{"formula": "K2Li4SbAs", "sg": "Pmm2", "xc": "DFT-r2SCAN", "electron effective mass [m_e]": 0.27}
{"formula": "orthorhombic silver indium titanium sulfide AgInTiS3", "sg": "Cmcm, no. 63", "xc": "HISS", "electron effective mass [m_e]": 0.90}
{"formula": "BaSb2AlGaO7", "sg": "R3", "xc": "TASK", "electron effective mass [m_e]": 0.97}
{"formula": "tetragonal trisodium antimonate", "sg": "P4_122, no. 91", "xc": "DFT-PBEsol", "electron effective mass [m_e]": 0.37}
{"formula": "calcite-type indium(III) borate", "sg": "R-3c, no. 167", "xc": "DFT (LDA)", "electron effective mass [m_e]": 0.45}
{"formula": "monoclinic BaCaAuO2Cl", "sg": "P2/m, no. 10", "xc": "DFT-r2SCAN", "electron effective mass [m_e]": 0.64}
{"formula": "tetragonal Hf-Pt-Al-Bi compound Hf2Pt2AlBi", "sg": "I-42d, no. 122", "xc": "DFT-PBEsol", "electron effective mass [m_e]": 0.62}
{"formula": "orthorhombic sodium tin tribromide", "sg": "Cmc2_1, no. 36", "xc": "TASK", "electron effective mass [m_e]": 0.73}
{"formula": "monoclinic CaB2F8", "sg": "C2/m, no. 12", "xc": "DFT-r2SCAN", "electron effective mass [m_e]": 0.92}
{"formula": "hexagonal lithium barium copper phosphide LiBa2CuP2", "sg": "P-6m2, no. 187", "xc": "r2SCAN+D3(BJ)", "electron effective mass [m_e]": 0.51}
{"formula": "tetragonal CaCu2GeSe4", "sg": "I-42m, no. 121", "xc": "DFT-r2SCAN", "electron effective mass [m_e]": 0.18}
{"formula": "rhombohedral Ba2AuO2I", "sg": "R-3m, no. 166", "xc": "DFT-r2SCAN", "electron effective mass [m_e]": 0.62}
{"formula": "HfPt4S4Se6", "sg": "Cm", "case": "sheet, 1 layer", "xc": "optB88-vdW", "electron effective mass [m_e]": 0.55}
{"formula": "La2YSb3O8I2", "sg": "I4mm", "xc": "DFT-r2SCAN", "electron effective mass [m_e]": 1.08}
{"formula": "monoclinic hafnium zirconium tungsten oxide HfZrW4O16", "sg": "C2/m, no. 12", "xc": "rev-vdW-DF2", "electron effective mass [m_e]": 0.83}
{"formula": "monoclinic strontium lanthanum tin oxide SrLa2SnO6", "sg": "P2_1/c, no. 14", "xc": "r2SCAN+D3(BJ)", "electron effective mass [m_e]": 0.52}
{"formula": "Ag2CdSiS3Te", "sg": "Cm", "xc": "r2SCAN+SOC", "electron effective mass [m_e]": 0.18}
{"formula": "orthorhombic Sc4Te3SeCl4", "sg": "Fmm2, no. 42", "xc": "SG4", "electron effective mass [m_e]": 1.48}
{"formula": "triclinic aluminum tin oxide Al2Sn4O11", "sg": "P-1, no. 2", "xc": "rev-vdW-DF2", "electron effective mass [m_e]": 0.26}
{"formula": "rhombohedral vanadium iron aluminum silicide VFe4AlSi2", "sg": "R-3m, no. 166", "xc": "WC", "remark": "doubtful: the gap is so narrow that the bands may be inverted", "electron effective mass [m_e]": 1.92}
{"formula": "InGaAl4Sb4As2", "sg": "Cm", "xc": "DFT-r2SCAN", "electron effective mass [m_e]": 0.08}
{"formula": "CdI2-type silicon(IV) sulfide", "case": "two-dimensional structure, 3-layer-thick film", "xc": "DFT-PBEsol", "electron effective mass [m_e]": 0.26}
{"formula": "4H-cadmium dibromide", "xc": "HSE06+D3", "electron effective mass [m_e]": 0.29}
{"formula": "trigonal rubidium mercury bismuth bromide RbHgBiBr6", "sg": "P312, no. 149", "xc": "DFT-PBEsol", "electron effective mass [m_e]": 0.71}